DFT results

At the r²SCAN level, Hf₂Ga (I4/mcm) shows a formation energy of -0.47 eV per atom.

According to GGA-PBEsol, GdLuO₃ (P3m1) (1 + 1 superlattice) has a formation energy of -3.56 eV per atom.

According to PBEsol+SOC, Hf₂CuPd (P4mm) (1 + 1 superlattice) (remark: doubtful: it includes the strain energy of another functional's geometry) has a formation energy of -0.43 eV per atom.

At the GGA-PBEsol level, SnSe₂ (I4̄2d) shows a formation energy of -0.26 eV per atom. Experiment gives SnSe2 (P-3m1) a formation enthalpy of -124.7 kJ/mol (298 K).

According to r2SCAN+SOC, Ti₂Al₃Pt₃ (R3̄m) (1 + 1 superlattice) has a formation energy of -0.80 eV per atom.

At the MACE-MPA-0 (machine-learned potential) level, MnFe₃Co₃Pt (Pmm2) (1 + 1 superlattice) shows a formation energy of 0.01 eV per atom.

At the TM level, ordered Zr₀.₅Ti₀.₅GeO₄ (I4̄m2) (1 + 1 superlattice) (remark: doubtful: it includes the strain energy of another functional's geometry) shows a formation energy of -2.48 eV per atom.

At the rSCAN level, PdNi₃Ge₂ (P4mm) (remark: doubtful: it includes the strain energy of another functional's geometry) shows a formation energy of -0.33 eV per atom.

According to SevenNet-l3i5 (machine-learned potential), Ti2TaMoCu2 (P21/m) (2 + 2 superlattice) has a formation energy of -0.16 eV per atom.

According to SevenNet-l3i5 (machine-learned potential), PtAuNiGa (P4/nmm) (1 + 1 superlattice) has a formation energy of -0.28 eV per atom.

At the MACE-MPA-0 (machine-learned potential) level, CrTi₂HfC₄ (Cm) shows a formation energy of -0.64 eV per atom.

At the HSE level, NbSe (P6̄m2) (remark: doubtful: it includes the strain energy of another functional's geometry) shows a formation energy of -0.70 eV per atom.

According to AM05, MgCdTeSe (Cm) (4 + 4 superlattice) (remark: doubtful: it includes the strain energy of another functional's geometry) has a formation energy of -0.67 eV per atom.

At the RPA@r2SCAN level, anti-CdI2-type Ti2O (P-3m1) shows a formation energy of -1.93 eV per atom.

At the DFT-LDA level, ordered Ba₀.₅Ca₀.₅Se₀.₂₅S₀.₂₅Te₀.₅ (P1̄) (2 + 2 superlattice) (remark: doubtful: it includes the strain energy of another functional's geometry) shows a formation energy of -2.02 eV per atom.

According to r²SCAN, Ni₄In₃Sn₃ (P2/c) (2 + 2 superlattice) has a formation energy of -0.12 eV per atom.

According to SOGGA, NbS (P6̄m2) has a formation energy of -1.13 eV per atom.

At the r2SCAN+D3(BJ)-ATM level, NbTe₂ (P6̄m2) (remark: doubtful: it includes the strain energy of another functional's geometry) shows a formation energy of -0.53 eV per atom.

According to PET-OMAD-S (machine-learned potential), ZrGaSn₂ (I4/mmm) has a formation energy of -0.35 eV per atom.

According to r²SCAN, Cs₄Cd₄P₂BiSb (P4mm) (2 + 2 superlattice) has a formation energy of -0.43 eV per atom.

At the mBEEF level, HfZrCSi (Pm) (remark: doubtful: it includes the strain energy of another functional's geometry) shows a formation energy of -0.81 eV per atom.

At the GGA-PBEsol level, ScBi (P6₃/mmc) shows a formation energy of -0.74 eV per atom.

According to SG4, InS (Fm3̄m) has a formation energy of -0.40 eV per atom. Measurements on InS (Pnnm) find a formation enthalpy of -33 kcal/mol (298 K).

At the MS-B86bl level, ZnPd₃Cu₂ (P3̄m1) (remark: doubtful: it includes the strain energy of another functional's geometry) shows a formation energy of -0.31 eV per atom.